Calculated properties

Calculations on Pt2RhNi2Y (space group Cmmm, orthorhombic) (compare: mixture) with PBEsol against the same mixture yield an energy in PBEsol above the mixture of its competing phases of 20 meV per atom.